DFT results

BaEu4La (P4/mmm) was studied in HSE06 (remark: without LO-TO splitting), where its highest Γ-point phonon frequency equals 75 1/cm.